r2SCAN gives Hf₄Sc₂C₃S₃ in C2/c a density of states at the Fermi level of 0.36 per eV per atom. r2SCAN predicts that Ir₂Ni₂Y₂P₃ in I-4m2 has a density of states at the Fermi level of 0.41 per eV per atom. r2SCAN gives Al₆CoBa in P4/mmm a density of states at the Fermi level of 0.44 per eV per atom. r2SCAN gives V3RhIr2 in P4/mmm a density of states at the Fermi level of 0.86 per eV per atom. r2SCAN gives Fe₁₁Mo₆C₅ in C2/m a density of states at the Fermi level of 0.57 per eV per atom. r2SCAN gives Hf4CoSi in I422 a density of states at the Fermi level of 0.65 per eV per atom. r2SCAN gives AgCuHf in P4/nmm a density of states at the Fermi level of 0.33 per eV per atom. r2SCAN+rVV10 gives AlLa₂Sb₄ in P-4m2 a density of states at the Fermi level of 0.26 per eV per atom. r2SCAN predicts that Zn₄Au₂Ca in P4₂/mnm has a density of states at the Fermi level of 0.30 per eV per atom. r2SCAN gives HfPuSr₂N₄ in P2/m a density of states at the Fermi level of 0.010 per eV per atom. r2SCAN predicts that Ca2RhAl3 in R-3m has a density of states at the Fermi level of 0.45 per eV per atom. r2SCAN+U gives Cu₃YO₄ in Pm-3n a density of states at the Fermi level of 0.22 per eV per atom.